We ran HSE on the (O$_\text{N}$–C$_\text{B}$) defect complex in BN (F$\bar{4}$3m) (remark: C_B–O_N(-3) has rearranged away from the named sites; some electrons of C_B–O_N(-3) may be the host's own) and found that its metastable E(2−/3−) - E$_{VBM}$ is 5.71 eV and its metastable E$_{CBM}$ - E(2−/3−) is 0.09 eV.
We ran r2SCAN+rVV10 on the (001) surface of Mg2AuAlSe4 (I-42m) (ending in half a plane of Mg over 2 Se) and found that its position of filled surface states above the valence band edge is 0.20 eV and its isotropic surface stress f (tensile positive) is 0.0 N/m.
When a LaSb$_3$O$_9$(1 1 0) slab (Cmcm) (terminated by a half layer of O, with a half layer of Sb, a half layer of O and 2 O beneath, from the bulk band edges) is calculated with HSE, the CBM depth below vacuum is 4.93 eV.
When Ga in dilute solid solution in B31 NiSi is calculated with r²SCAN (remark: it replaces Si; with a chemical potential of -0.31 eV for the replaced atom), the E$_{sol}$ relative to the pure solute element is -0.15 eV.
When In on Cd's site in HgCdTeSe (R3m) is calculated with HSE, the E(1+/0) - E$_{VBM}$ is 0.40 eV and the E$_{CBM}$ - E(1+/0) is 0.00 eV.
We ran r²SCAN on the (101) surface of SrPdSn3 (I4mm) (ending in half a plane of Sr over Sn and Sn) and found that its work function is 3.05 eV.
When a N$_\text{Te}$ center in BaTe$_3$ (P$\bar{4}$2$_1$m) (at (0.2, 0.7, 0.5) on a 4e lattice site) is calculated with r2SCAN+rVV10 with HSE06 band edges, the zero-phonon line for electron capture in charge state 0 is 0.84 eV, the structural relaxation energy after a defect of charge 0 captures an electron is 0.20 eV, the mean phonon energy E$_{ph}$ for capture of an electron by the 0 charge state is 39 meV, the classical energy barrier to non-radiative electron capture by the defect in charge state 0 is 0.50 eV, the emission peak energy for radiative electron capture in charge state 0 is 0.64 eV and the emission FWHM at 300 K for electron capture in charge state 0 is 0.26 eV.
When a WC-type RuB(10$\bar{1}$1) slab (terminated by a half layer of B, with Ru beneath) is calculated with r²SCAN, the work function is 4.85 eV.
When the (131) surface of La2NiO3F2 (Cccm) (ending in OF over F, from the bulk band edges) is calculated with r2SCAN+U, the E$_{vac}$ − E$_{VBM}$ is 5.35 eV.
We ran r2SCAN+rVV10 with HSE06 band edges on a V$_\text{Bi}$ center in Ba$_2$MgBi$_2$ (Cmc2$_1$) (4a position with (x, y, z) = (0, 0.44, 0.79)) and found that its emission FWHM at 300 K for electron capture in charge state +2 is 0.24 eV.
We ran r2SCAN+rVV10 on an AgInTeSe(1 1 $\bar{1}$) slab (Cc) (Ag-terminated, with Se beneath, from the bulk band edges) and found that its E$_{vac}$ − E$_{VBM}$ is 5.47 eV.
We ran r2SCAN with HSE06 band edges on a La$_\text{Sr}$ center in SrGeTeO$_6$ (P312) (defect formation energy minimized over growth conditions) (remark: further charges may be stable) and found that its defect formation energy at the valence band maximum (q = +1) is -3.30 eV and its defect formation energy at the valence band maximum (q = -1) is 6.13 eV.
When LiPmSmZn (P4mm) is calculated with r²SCAN, the distance between the nearest samarium and zinc atoms is 3.10 Å, the distance between the nearest promethium and zinc atoms is 3.13 Å and the distance between the nearest lithium and samarium atoms is 3.32 Å.
When an ordered Ba$_{0.5}$Ca$_{1.5}$Zn(1 0 0) slab (P4mm) (BaCaZn-terminated, with Ca$_2$Zn beneath and, on the other side, Ca$_2$Zn-terminated, with BaCaZn beneath) is calculated with r²SCAN, the average surface energy is 0.70 J/m^2 and the mean direction-averaged surface stress (tensile positive) is 0.2 N/m.
We ran r²SCAN on Ag in dilute solid solution in Hf$_2$TiN$_2$ (C2/m) (remark: it replaces Ti; with a chemical potential of -0.54 eV for the replaced atom) and found that its E$_{sol}$ relative to the pure solute element is 2.67 eV.
When Cu in dilute solid solution in ordered Hf$_{0.25}$Ti$_{0.75}$N (Pm$\bar{3}$m) is calculated with r²SCAN (remark: it replaces Ti), the solution enthalpy at the solid solubility limit is 1.91 eV and the volume change is 0.8 Å³ per solute atom.
We ran HSE on O on As's site in BaCaMgAsP (Cmc21) (remark: further charges may be stable) and found that its E(1+/0) - E$_{VBM}$ is 1.29 eV and its E$_{CBM}$ - E(1+/0) is 0.02 eV.
When a MoSi$_2$O$_6$(1 0 0) slab (C2/c) (terminated by 2 O, with Si beneath, from the bulk band edges) is calculated with HSE, the CBM depth below vacuum is 4.49 eV.
When a Ba$_5$Al$_5$Sn(0001) slab (P$\bar{6}$m2) (BaSn-terminated, with Ba beneath) is calculated with r²SCAN, the work function is 2.80 eV.
We ran r2SCAN with HSE06 band edges on Ba on K's site in K2TeO3 (P-3) (site 1a at 0 0 0, in the growth that favours it most) (remark: further charges may be stable) and found that its defect formation energy at the valence band maximum (q = +1) is -2.30 eV.
When a P$_\text{S}$ center in Ag$_3$AsS$_4$ (Pmn2$_1$) (Wyckoff 4b, (x, y, z) = (0.23, 0.66, 0.58)) is calculated with r2SCAN with HSE06 band edges (remark: further charges may be stable), the E(0/1−) - E$_{VBM}$ is 0.98 eV and the E$_{CBM}$ - E(0/1−) is 0.58 eV.
We ran r2SCAN+rVV10 on the (001) surface of Ba3Al2S6 (C2/c) (ending in Ba over S, from the bulk band edges) and found that its E$_{vac}$ − E$_{VBM}$ is 5.28 eV.
When an O$_\text{i}$ center in Li$_5$TlO$_4$ (P4$_2$/nmc) is calculated with r2SCAN with HSE06 band edges, the zero-phonon line for electron capture in charge state +1 is 2.08 eV, the structural relaxation energy after a defect of charge +1 captures an electron is 1.42 eV, the mean phonon energy E$_{ph}$ for capture of an electron by the +1 charge state is 79 meV and the classical energy barrier to non-radiative electron capture by the defect in charge state +1 is 0.08 eV.
When an O$_\text{i}$ center in BaSr$_2$O$_3$ (P$\bar{3}$m1) is calculated with r2SCAN with HSE06 band edges (remark: further charges may be stable), the emission FWHM at 300 K for hole capture in charge state -2 is 0.60 eV.